When an isolated pair of neutral Ne and Sr atoms (lowest electronic state found, relative to the separate atoms) is calculated with scalar-relativistic CCSD(T) (remark: not checked against measurements), the interaction potential at an internuclear distance of 0.2 Å is 7322.7 eV, the interaction potential at an internuclear distance of 0.25 Å is 4613.1 eV, the interaction potential at an internuclear distance of 0.3 Å is 3024.9 eV, the interaction potential at an internuclear distance of 0.35 Å is 2061.0 eV, the interaction potential at an internuclear distance of 0.4 Å is 1458.2 eV and the interaction potential at an internuclear distance of 0.45 Å is 1068.1 eV.
We ran scalar-relativistic Hartree-Fock on the lithium–boron neutral-atom pair in isolation (lowest state found, E(AB) − E(A) − E(B)) (remark: not checked against measurements) and found that its interaction potential at an internuclear distance of 0.6 Å is 36.48 eV, its interaction potential at an internuclear distance of 0.7 Å is 23.83 eV, its interaction potential at an internuclear distance of 0.8 Å is 16.60 eV, its interaction potential at an internuclear distance of 0.9 Å is 11.97 eV, its interaction potential at an internuclear distance of 1 Å is 8.672 eV and its interaction potential at an internuclear distance of 1.1 Å is 6.163 eV.
We ran scalar-relativistic ωB97M-V on an isolated pair of neutral Sr and Cd atoms (lowest electronic state found, relative to the separate atoms) (remark: not checked against measurements) and found that its interaction potential at an internuclear distance of 0.3 Å is 10805.9 eV, its interaction potential at an internuclear distance of 0.35 Å is 7382.7 eV, its interaction potential at an internuclear distance of 0.4 Å is 5192.6 eV, its interaction potential at an internuclear distance of 0.45 Å is 3660.0 eV, its interaction potential at an internuclear distance of 0.5 Å is 2661.5 eV and its interaction potential at an internuclear distance of 0.6 Å is 1523.7 eV.
When the cobalt–xenon neutral-atom pair in isolation (lowest state found, E(AB) − E(A) − E(B)) is calculated with scalar-relativistic Hartree-Fock (remark: not checked against measurements), the interaction potential at an internuclear distance of 0.7 Å is 690.9 eV, the interaction potential at an internuclear distance of 0.8 Å is 429.7 eV, the interaction potential at an internuclear distance of 0.9 Å is 268.0 eV, the interaction potential at an internuclear distance of 1 Å is 167.7 eV, the interaction potential at an internuclear distance of 1.1 Å is 108.5 eV and the interaction potential at an internuclear distance of 1.2 Å is 72.98 eV.
We ran scalar-relativistic PBE0 on the calcium–molybdenum neutral-atom pair in isolation (lowest state found, E(AB) − E(A) − E(B)) (remark: not checked against measurements) and found that its interaction potential at an internuclear distance of 0.6 Å is 855.2 eV, its interaction potential at an internuclear distance of 0.7 Å is 517.0 eV, its interaction potential at an internuclear distance of 0.8 Å is 311.2 eV, its interaction potential at an internuclear distance of 0.9 Å is 189.3 eV, its interaction potential at an internuclear distance of 1 Å is 120.1 eV and its interaction potential at an internuclear distance of 1.1 Å is 77.41 eV.
When an isolated pair of neutral Ne and Cr atoms (lowest electronic state found, relative to the separate atoms) is calculated with scalar-relativistic MP2 (remark: not checked against measurements), the interaction potential at an internuclear distance of 2.6 Å is 0.172 eV and the interaction potential at an internuclear distance of 2.8 Å is 0.104 eV.
When the hydrogen–antimony neutral-atom pair in isolation (lowest state found, E(AB) − E(A) − E(B)) is calculated with scalar-relativistic Hartree-Fock (remark: not checked against measurements), the interaction potential at an internuclear distance of 0.25 Å is 676.8 eV, the interaction potential at an internuclear distance of 0.3 Å is 458.0 eV, the interaction potential at an internuclear distance of 0.35 Å is 317.3 eV, the interaction potential at an internuclear distance of 0.4 Å is 225.1 eV, the interaction potential at an internuclear distance of 0.45 Å is 163.7 eV and the interaction potential at an internuclear distance of 0.5 Å is 122.1 eV.
We ran scalar-relativistic CCSD(T) on the zirconium–niobium neutral-atom pair in isolation (lowest state found, E(AB) − E(A) − E(B)) (remark: not checked against measurements; less sure, as one determinant describes the pair poorly) and found that its interaction potential at an internuclear distance of 2 Å is -3.255 eV.
When the chlorine–palladium neutral-atom pair in isolation (lowest state found, E(AB) − E(A) − E(B)) is calculated with scalar-relativistic Hartree-Fock (remark: not checked against measurements), the interaction potential at an internuclear distance of 0.25 Å is 8348.3 eV, the interaction potential at an internuclear distance of 0.3 Å is 5553.1 eV, the interaction potential at an internuclear distance of 0.35 Å is 3845.0 eV, the interaction potential at an internuclear distance of 0.4 Å is 2677.4 eV, the interaction potential at an internuclear distance of 0.45 Å is 1920.3 eV and the interaction potential at an internuclear distance of 0.5 Å is 1415.8 eV.
When the niobium–ruthenium neutral-atom pair in isolation (lowest state found, E(AB) − E(A) − E(B)) is calculated with scalar-relativistic MP2 (remark: not checked against measurements), the interaction potential at an internuclear distance of 0.45 Å is 3618.2 eV, the interaction potential at an internuclear distance of 0.5 Å is 2612.1 eV, the interaction potential at an internuclear distance of 0.6 Å is 1475.3 eV, the interaction potential at an internuclear distance of 0.7 Å is 878.1 eV, the interaction potential at an internuclear distance of 0.8 Å is 519.5 eV and the interaction potential at an internuclear distance of 0.9 Å is 302.0 eV.
When the lutetium–osmium neutral-atom pair in isolation (lowest state found, E(AB) − E(A) − E(B)) is calculated with scalar-relativistic CCSD(T) (remark: not checked against measurements; lacks spin-orbit coupling, which matters here; less sure, as one determinant describes the pair poorly), the interaction potential at an internuclear distance of 1.8 Å is 0.721 eV.
We ran scalar-relativistic PBE0 on the germanium–zirconium neutral-atom pair in isolation (lowest state found, E(AB) − E(A) − E(B)) (remark: not checked against measurements) and found that its interaction potential at an internuclear distance of 1.3 Å is 41.36 eV, its interaction potential at an internuclear distance of 1.4 Å is 26.54 eV, its interaction potential at an internuclear distance of 1.5 Å is 16.76 eV, its interaction potential at an internuclear distance of 1.6 Å is 10.23 eV, its interaction potential at an internuclear distance of 1.8 Å is 2.356 eV and its interaction potential at an internuclear distance of 2 Å is -1.027 eV.
When the hafnium–platinum neutral-atom pair in isolation (lowest state found, E(AB) − E(A) − E(B)) is calculated with scalar-relativistic PBE0 (remark: not checked against measurements), the interaction potential at an internuclear distance of 0.45 Å is 7421.4 eV, the interaction potential at an internuclear distance of 0.5 Å is 5219.0 eV, the interaction potential at an internuclear distance of 0.6 Å is 2635.3 eV, the interaction potential at an internuclear distance of 0.7 Å is 1430.9 eV, the interaction potential at an internuclear distance of 0.8 Å is 811.5 eV and the interaction potential at an internuclear distance of 0.9 Å is 472.7 eV.
When an isolated pair of neutral N and Pt atoms (lowest electronic state found, relative to the separate atoms) is calculated with scalar-relativistic PBE0 (remark: not checked against measurements), the interaction potential at an internuclear distance of 0.5 Å is 831.7 eV, the interaction potential at an internuclear distance of 0.6 Å is 456.8 eV and the interaction potential at an internuclear distance of 0.7 Å is 252.3 eV.
When the titanium–lead neutral-atom pair in isolation (lowest state found, E(AB) − E(A) − E(B)) is calculated with scalar-relativistic ωB97M-V (remark: not checked against measurements), the interaction potential at an internuclear distance of 0.3 Å is 10103.6 eV, the interaction potential at an internuclear distance of 0.35 Å is 6765.6 eV, the interaction potential at an internuclear distance of 0.4 Å is 4638.3 eV, the interaction potential at an internuclear distance of 0.45 Å is 3281.6 eV, the interaction potential at an internuclear distance of 0.5 Å is 2392.7 eV and the interaction potential at an internuclear distance of 0.6 Å is 1338.6 eV.
When the phosphorus–mercury neutral-atom pair in isolation (lowest state found, E(AB) − E(A) − E(B)) is calculated with scalar-relativistic CCSD(T) (remark: not checked against measurements), the interaction potential at an internuclear distance of 0.5 Å is 1723.5 eV, the interaction potential at an internuclear distance of 0.6 Å is 969.3 eV, the interaction potential at an internuclear distance of 0.7 Å is 582.4 eV, the interaction potential at an internuclear distance of 0.8 Å is 358.8 eV, the interaction potential at an internuclear distance of 0.9 Å is 222.1 eV and the interaction potential at an internuclear distance of 1 Å is 138.7 eV.
When an isolated pair of neutral Pd and Lu atoms (lowest electronic state found, relative to the separate atoms) is calculated with scalar-relativistic r²SCAN (remark: not checked against measurements), the interaction potential at an internuclear distance of 0.35 Å is 10821.5 eV, the interaction potential at an internuclear distance of 0.4 Å is 7387.8 eV, the interaction potential at an internuclear distance of 0.45 Å is 5134.6 eV, the interaction potential at an internuclear distance of 0.5 Å is 3597.5 eV, the interaction potential at an internuclear distance of 0.6 Å is 1902.2 eV and the interaction potential at an internuclear distance of 0.7 Å is 1076.3 eV.
We ran scalar-relativistic Hartree-Fock on the phosphorus–gold neutral-atom pair in isolation (lowest state found, E(AB) − E(A) − E(B)) (remark: not checked against measurements) and found that its interaction potential at an internuclear distance of 0.6 Å is 939.7 eV, its interaction potential at an internuclear distance of 0.7 Å is 560.9 eV, its interaction potential at an internuclear distance of 0.8 Å is 347.5 eV, its interaction potential at an internuclear distance of 0.9 Å is 214.8 eV, its interaction potential at an internuclear distance of 1 Å is 133.3 eV and its interaction potential at an internuclear distance of 1.1 Å is 83.22 eV.
When the fluorine–chlorine neutral-atom pair in isolation (lowest state found, E(AB) − E(A) − E(B)) is calculated with scalar-relativistic LDA (remark: not checked against measurements), the interaction potential at an internuclear distance of 0.1 Å is 11308.6 eV, the interaction potential at an internuclear distance of 0.125 Å is 7936.5 eV, the interaction potential at an internuclear distance of 0.15 Å is 5857.0 eV, the interaction potential at an internuclear distance of 0.2 Å is 3467.1 eV, the interaction potential at an internuclear distance of 0.25 Å is 2183.3 eV and the interaction potential at an internuclear distance of 0.3 Å is 1443.3 eV.
We ran scalar-relativistic LDA on the argon–calcium neutral-atom pair in isolation (lowest state found, E(AB) − E(A) − E(B)) (remark: not checked against measurements) and found that its interaction potential at an internuclear distance of 0.2 Å is 7080.7 eV, its interaction potential at an internuclear distance of 0.25 Å is 4548.3 eV, its interaction potential at an internuclear distance of 0.3 Å is 3059.2 eV, its interaction potential at an internuclear distance of 0.35 Å is 2097.7 eV, its interaction potential at an internuclear distance of 0.4 Å is 1490.9 eV and its interaction potential at an internuclear distance of 0.45 Å is 1096.5 eV.
When the titanium–lutetium neutral-atom pair in isolation (lowest state found, E(AB) − E(A) − E(B)) is calculated with scalar-relativistic CCSD(T) (remark: not checked against measurements), the interaction potential at an internuclear distance of 1.1 Å is 81.24 eV, the interaction potential at an internuclear distance of 1.2 Å is 51.95 eV, the interaction potential at an internuclear distance of 1.3 Å is 33.32 eV, the interaction potential at an internuclear distance of 1.4 Å is 21.24 eV, the interaction potential at an internuclear distance of 1.5 Å is 13.36 eV and the interaction potential at an internuclear distance of 1.6 Å is 8.194 eV.
When the rubidium–lead neutral-atom pair in isolation (lowest state found, E(AB) − E(A) − E(B)) is calculated with scalar-relativistic ωB97M-V (remark: not checked against measurements), the interaction potential at an internuclear distance of 0.8 Å is 705.2 eV, the interaction potential at an internuclear distance of 0.9 Å is 438.2 eV and the interaction potential at an internuclear distance of 1 Å is 279.6 eV.
When the tellurium–thallium neutral-atom pair in isolation (lowest state found, E(AB) − E(A) − E(B)) is calculated with scalar-relativistic CCSD(T) (remark: not checked against measurements; lacks spin-orbit coupling, which matters here), the interaction potential at an internuclear distance of 2 Å is 2.902 eV, the interaction potential at an internuclear distance of 2.2 Å is -0.425 eV and the interaction potential at an internuclear distance of 2.4 Å is -1.778 eV.
When an isolated pair of neutral Cr and Lu atoms (lowest electronic state found, relative to the separate atoms) is calculated with scalar-relativistic r²SCAN (remark: not checked against measurements), the interaction potential at an internuclear distance of 2.2 Å is -0.219 eV and the interaction potential at an internuclear distance of 2.4 Å is -0.683 eV.
We ran scalar-relativistic ωB97M-V on the zinc–palladium neutral-atom pair in isolation (lowest state found, E(AB) − E(A) − E(B)) (remark: not checked against measurements) and found that its interaction potential at an internuclear distance of 0.7 Å is 616.9 eV, its interaction potential at an internuclear distance of 0.8 Å is 370.9 eV, its interaction potential at an internuclear distance of 0.9 Å is 231.9 eV, its interaction potential at an internuclear distance of 1 Å is 147.3 eV, its interaction potential at an internuclear distance of 1.1 Å is 94.20 eV and its interaction potential at an internuclear distance of 1.2 Å is 60.15 eV.
When the beryllium–palladium neutral-atom pair in isolation (lowest state found, E(AB) − E(A) − E(B)) is calculated with scalar-relativistic MP2 (remark: not checked against measurements), the interaction potential at an internuclear distance of 0.4 Å is 740.9 eV, the interaction potential at an internuclear distance of 0.45 Å is 533.6 eV, the interaction potential at an internuclear distance of 0.5 Å is 394.4 eV, the interaction potential at an internuclear distance of 0.6 Å is 228.6 eV, the interaction potential at an internuclear distance of 0.7 Å is 137.3 eV and the interaction potential at an internuclear distance of 0.8 Å is 82.55 eV.
When the cobalt–arsenic neutral-atom pair in isolation (lowest state found, E(AB) − E(A) − E(B)) is calculated with scalar-relativistic ωB97M-V (remark: not checked against measurements), the interaction potential at an internuclear distance of 1.2 Å is 36.69 eV, the interaction potential at an internuclear distance of 1.3 Å is 22.19 eV, the interaction potential at an internuclear distance of 1.4 Å is 13.12 eV, the interaction potential at an internuclear distance of 1.5 Å is 7.476 eV, the interaction potential at an internuclear distance of 1.6 Å is 3.811 eV and the interaction potential at an internuclear distance of 1.8 Å is 0.072 eV.
When the nitrogen–cobalt neutral-atom pair in isolation (lowest state found, E(AB) − E(A) − E(B)) is calculated with scalar-relativistic Hartree-Fock (remark: not checked against measurements), the interaction potential at an internuclear distance of 0.125 Å is 9232.2 eV, the interaction potential at an internuclear distance of 0.15 Å is 6696.1 eV, the interaction potential at an internuclear distance of 0.2 Å is 3805.3 eV, the interaction potential at an internuclear distance of 0.25 Å is 2342.4 eV, the interaction potential at an internuclear distance of 0.3 Å is 1543.8 eV and the interaction potential at an internuclear distance of 0.35 Å is 1073.1 eV.
We ran scalar-relativistic LDA on the beryllium–technetium neutral-atom pair in isolation (lowest state found, E(AB) − E(A) − E(B)) (remark: not checked against measurements) and found that its interaction potential at an internuclear distance of 0.1 Å is 11633.3 eV, its interaction potential at an internuclear distance of 0.125 Å is 8005.3 eV, its interaction potential at an internuclear distance of 0.15 Å is 5785.7 eV, its interaction potential at an internuclear distance of 0.2 Å is 3384.2 eV, its interaction potential at an internuclear distance of 0.25 Å is 2195.5 eV and its interaction potential at an internuclear distance of 0.3 Å is 1486.5 eV.
We ran scalar-relativistic r²SCAN on an isolated pair of neutral B and Ca atoms (lowest electronic state found, relative to the separate atoms) (remark: not checked against measurements) and found that its interaction potential at an internuclear distance of 0.8 Å is 68.18 eV, its interaction potential at an internuclear distance of 0.9 Å is 41.42 eV, its interaction potential at an internuclear distance of 1 Å is 25.57 eV, its interaction potential at an internuclear distance of 1.1 Å is 16.27 eV, its interaction potential at an internuclear distance of 1.2 Å is 10.75 eV and its interaction potential at an internuclear distance of 1.3 Å is 7.300 eV.
We ran scalar-relativistic ωB97M-V on the nickel–bromine neutral-atom pair in isolation (lowest state found, E(AB) − E(A) − E(B)) (remark: not checked against measurements) and found that its interaction potential at an internuclear distance of 0.25 Å is 10018.3 eV, its interaction potential at an internuclear distance of 0.3 Å is 6621.4 eV, its interaction potential at an internuclear distance of 0.35 Å is 4384.2 eV, its interaction potential at an internuclear distance of 0.4 Å is 2997.2 eV, its interaction potential at an internuclear distance of 0.45 Å is 2134.4 eV and its interaction potential at an internuclear distance of 0.5 Å is 1563.9 eV.
We ran scalar-relativistic CCSD(T) on the nitrogen–silicon neutral-atom pair in isolation (lowest state found, E(AB) − E(A) − E(B)) (remark: not checked against measurements) and found that its interaction potential at an internuclear distance of 0.4 Å is 506.9 eV, its interaction potential at an internuclear distance of 0.45 Å is 366.3 eV, its interaction potential at an internuclear distance of 0.5 Å is 271.0 eV, its interaction potential at an internuclear distance of 0.6 Å is 158.6 eV, its interaction potential at an internuclear distance of 0.7 Å is 99.92 eV and its interaction potential at an internuclear distance of 0.8 Å is 64.87 eV.